formula; symmetry; system; functional; result
NbP; #216; -; RPBE; "density of states within about 0.2 eV of the Fermi level 1.025 states/eV per atom; mean Fermi velocity 3.068 10⁵ m/s"
CoGe; #221; -; r²SCAN; "density of states within about 0.2 eV of the Fermi level 0.257 states/eV per atom; mean Fermi velocity 7.661 10⁵ m/s; spin polarisation near the Fermi level 30.80 %; largest spin moment on one atom 0.979 μB"
B1 CTa; -; biaxially strained by +2.25% in the (110) plane, cell otherwise fixed; GGA-PBE; "density of states within about 0.2 eV of the Fermi level 0.321 states/eV per atom; mean Fermi velocity 9.347 10⁵ m/s"
Ti2TaW3; P3m1; -; r²SCAN; density of states within about 0.2 eV of the Fermi level 0.962 states/eV per atom
AgCGa; #216; -; WC; "density of states within about 0.2 eV of the Fermi level 0.189 states/eV per atom; mean Fermi velocity 6.228 10⁵ m/s"
S4SnTi; -; isolated sheet; GGA-PBE; density of states within about 0.2 eV of the Fermi level 0.134 states/eV per atom
AlC2MgNi6; #123; biaxially strained by +3% in the (001) plane, cell otherwise fixed; GGA-PBE; "density of states within about 0.2 eV of the Fermi level 0.584 states/eV per atom; energy relative to the unstrained cell 24.98 meV/atom; mean in-plane stress, positive in tension 11.20 GPa"
AlSb; #8; starting from the P1 structure; GGA-PBEsol; density of states within about 0.2 eV of the Fermi level 0.475 states/eV per atom